{"formula": "copper-containing Σ = 3 (111)[1-10] symmetrical tilt (coherent twin) boundary in face-centred cubic Ir", "case": "Ir-site substitution, solute areal density 5.21 nm⁻²", "xc": "PBEsol + Landauer transport", "remark": "the same calculation in r2SCAN missed its lab check on pure metals' clean boundaries; may not be converged", "specific resistance added to the clean boundary's [fΩ m²]": 0.388, "specific resistance [fΩ m²]": 0.485, "mean electron reflection probability [%]": 48.1, "Landauer conductance per area [×10¹⁵ S/m²]": 0.9934}
{"formula": "Mg substituting for Ni at the Σ5 (310)[001] symmetric tilt grain boundary in CsCl-type NiAl", "case": "1.29 solute atoms per nm²", "xc": "LAK + Landauer transport", "remark": "the same calculation in r2SCAN missed its lab check on pure metals' clean boundaries; may not be converged", "specific resistance added to the clean boundary's [fΩ m²]": 0.093, "specific resistance [fΩ m²]": 0.688, "mean electron reflection probability [%]": 40.7, "Landauer conductance per area [×10¹⁵ S/m²]": 0.5920}
{"formula": "Mn at the Σ3 (112)[1-10] coherent twin boundary in bcc Mo", "case": "Mo-site substitution, solute areal density 8.22 nm⁻²", "xc": "PBEsol + Landauer transport", "remark": "the same calculation in r2SCAN missed its lab check on pure metals' clean boundaries; the solute changed the boundary's structure; the functionals differ widely on the added resistance; what a magnetic solute adds depends strongly on the functional; may not be converged", "specific resistance added to the clean boundary's [fΩ m²]": 0.13, "specific resistance [fΩ m²]": 0.778, "mean electron reflection probability [%]": 49.2, "Landauer conductance per area [×10¹⁵ S/m²]": 0.6315}
{"formula": "Ni guest atoms at the symmetric (10-11)[1-210] tilt boundary of hcp Ru", "case": "Ru-site substitution, solute areal density 2.53 nm⁻²", "xc": "r2SCAN + Landauer transport", "remark": "this method missed its lab check on pure metals' clean boundaries; may not be converged", "specific resistance added to the clean boundary's [fΩ m²]": 0.097, "specific resistance [fΩ m²]": 0.381, "mean electron reflection probability [%]": 38.2, "Landauer conductance per area [×10¹⁵ S/m²]": 1.003}
{"formula": "sulfur-containing Σ = 3 (111)[1-10] symmetrical tilt (coherent twin) boundary in face-centred cubic Cu", "case": "Cu-site substitution, solute areal density 6.02 nm⁻²", "xc": "r2SCAN + Landauer transport", "remark": "this method missed its lab check on pure metals' clean boundaries; the solute hardly binds there; the solute's site lies off the boundary plane; may not be converged", "specific resistance added to the clean boundary's [fΩ m²]": 0.548, "specific resistance [fΩ m²]": 0.573, "mean electron reflection probability [%]": 39.0, "Landauer conductance per area [×10¹⁵ S/m²]": 0.6808}
{"formula": "Cu at the Σ9 (221)[1-10] symmetric tilt grain boundary in fcc Rh", "case": "substituting for Rh, 2.31 solute atoms per nm²", "xc": "PBEsol + Landauer transport", "remark": "the same calculation in r2SCAN missed its lab check on pure metals' clean boundaries; may not be converged", "specific resistance added to the clean boundary's [fΩ m²]": 0.083, "specific resistance [fΩ m²]": 0.490, "mean electron reflection probability [%]": 52.4, "Landauer conductance per area [×10¹⁵ S/m²]": 1.069}
{"formula": "Cl substituting for Sc at the Σ5 (310)[001] symmetric tilt grain boundary in L12 Al3Sc", "case": "1.89 solute atoms per nm²", "xc": "PBEsol + Landauer transport", "remark": "the same calculation in r2SCAN missed its lab check on pure metals' clean boundaries; may not be converged", "specific resistance added to the clean boundary's [fΩ m²]": 0.3, "specific resistance [fΩ m²]": 2.06, "mean electron reflection probability [%]": 54.5, "Landauer conductance per area [×10¹⁵ S/m²]": 0.2642}
{"formula": "B on the Si site at the (110) twin boundary in MnP-type NiSi", "case": "2.94 solute atoms/nm²", "xc": "PBEsol + Landauer transport", "remark": "the same calculation in r2SCAN missed its lab check on pure metals' clean boundaries; may not be converged", "specific resistance added to the clean boundary's [fΩ m²]": 0.090, "specific resistance [fΩ m²]": 1.24, "mean electron reflection probability [%]": 43.4, "Landauer conductance per area [×10¹⁵ S/m²]": 0.3493}
{"formula": "substitutional B on Si sites at the Σ11 (113)[1-10] STGB in fluorite CoSi2", "case": "2.13 solute atoms/nm²", "xc": "PBEsol + Landauer transport", "remark": "the same calculation in r2SCAN missed its lab check on pure metals' clean boundaries; may not be converged", "specific resistance added to the clean boundary's [fΩ m²]": -0.27, "specific resistance [fΩ m²]": 1.60, "mean electron reflection probability [%]": 56.4, "Landauer conductance per area [×10¹⁵ S/m²]": 0.3528}
{"formula": "P on the Si sublattice at the (113) twin in C54 TiSi2", "case": "coverage of 1.4 solute atoms per nm², with c the longest axis and a the shortest", "xc": "r2SCAN + Landauer transport", "remark": "this method missed its lab check on pure metals' clean boundaries; may not be converged", "specific resistance added to the clean boundary's [fΩ m²]": 0.12, "specific resistance [fΩ m²]": 1.79, "mean electron reflection probability [%]": 51.9, "Landauer conductance per area [×10¹⁵ S/m²]": 0.2892}
{"formula": "Ag substituting for Ru at the Σ5 (310)[001] symmetric tilt grain boundary in CsCl-type RuAl", "case": "1.18 solute atoms per nm²", "xc": "LAK + Landauer transport", "remark": "the same calculation in r2SCAN missed its lab check on pure metals' clean boundaries; the solute hardly binds there; the solute's site lies off the boundary plane; may not be converged", "specific resistance added to the clean boundary's [fΩ m²]": -0.27, "specific resistance [fΩ m²]": 2.30, "mean electron reflection probability [%]": 74.9, "Landauer conductance per area [×10¹⁵ S/m²]": 0.3262}